1. amorphous HfO2 with 6.7 OH per nm², full inhibitor layer of dichlorodimethylsilane (bound by SiMe2Cl2 + H* → SiC2H6Cl* + HCl), 1.19 nm² cell, 3.3 molecules per nm²: r2SCAN+rVV10 (remark: one patch of a glass that a learned potential made) slab E_HOMO (vacuum level = 0) -6.20 eV, E_CBM − E_vac of the slab -1.84 eV